Simulation summary

tetragonal HfO$_{2}$ | PBE | energy relative to the P21/c structure 55.44 meV/atom